DFT results

[hybrid DFT (HSE06)] MnPtF6 in No. 148, +3% uniaxial strain parallel to [11-20]: calculated band gap = 3.8 eV
[hybrid DFT (HSE06)] Ta2NbAsP2 in Amm2, -3% uniaxial strain along [001]: calculated band gap = 0.0 eV